[harmonic transition-state theory on rev-vdW-DF2] formation of CHCHCHC* and adsorbed atomic carbon from CCHCHCHC* on ruthenium (0001) precovered with O at an areal density of 9.8 at./nm², 1.02 nm² cell (remark: this method missed its lab check on clean surfaces' barriers; the barrier may be too low, as DFT didn't follow the whole path): log10 k_fwd (s⁻¹) at 200 °C = -15.4, log10 k_fwd (s⁻¹) at 300 °C = -10.5, log10 k_fwd (s⁻¹) at 400 °C = -7.1, lg(k_rev/s⁻¹) at 300 °C, site-normalised, unit coverages = 3.2
[harmonic transition-state theory on rev-vdW-DF2] the reaction cyclo[C(C)CHCHCHCH]* → cyclo[C(C)CCHCHCH]* + H* on Rh(111) (remark: this method missed its lab check on barriers): log10 k_fwd (s⁻¹) at 200 °C = 3.0, log10 k_fwd (s⁻¹) at 300 °C = 4.9, log10 k_fwd (s⁻¹) at 400 °C = 6.2, lg(k_rev/s⁻¹) at 300 °C, site-normalised, unit coverages = 8.6
[harmonic transition-state theory on rev-vdW-DF2] the reaction SiFCH3* → SiCH3* + F* on Mo(110) (remark: this method missed its lab check on barriers): log10 k_fwd (s⁻¹) at 200 °C = 11.1, log10 k_fwd (s⁻¹) at 300 °C = 11.4, log10 k_fwd (s⁻¹) at 400 °C = 11.7, lg(k_rev/s⁻¹) at 300 °C, site-normalised, unit coverages = 6.1